DFT results

Formula  Space group  System  Functional  Remark  Surface energy [J/m²]
wilkmanite (Ni₃Se₄)  No. 12  (001) face, 10.5 Å thick layer  PBE  doubtful: it includes the strain energy of another functional's geometry  0.82
CaGeSi (112̄0) surface  No. 160  9.8 Å thick layer  r2SCAN  -  1.02
WMoN2  P3m1  (11-20) surface, 5.8 Å film  PBE  doubtful: it includes the strain energy of another functional's geometry  1.26
gamma-Y₂Si₂O₇ (010) surface  -  16.2 Å thick layer  PBE  doubtful: it includes the strain energy of another functional's geometry  0.95
NiSi₂ (111) surface  No. 225  15.7 Å thick layer  LDA (VWN)  doubtful: it includes the strain energy of another functional's geometry  1.30
Mg4ZnO5  Immm  (001) surface, 7.5 Å film  PBEsol  -  2.36
PdNiGe₂ (010) surface  No. 11  5.2 Å thick layer  PET-OMat-S (machine-learned potential)  -  1.09
CoWP (001) surface  No. 62  10.0 Å thick layer  r2SCAN  -  2.54